Calculated properties

PBEsol on HSE06 geometries run on magnesia, Li_Mg-Li_Mg, charge -1, spin 1/2, about C2v symmetry, nucleus: Mg with 6 O at 2.09 to 2.17 Å, 4.59 Å from the atom with the most spin, mean of 2 alike (remark: HSE06, which gave the structure, may spread the hole too far; the isotropic part lacks core polarization) finished: A_iso(²⁵Mg) = 0.54 MHz, anisotropic ²⁵Mg hyperfine coupling constant b (A∥ = a + 2b) = -0.12 MHz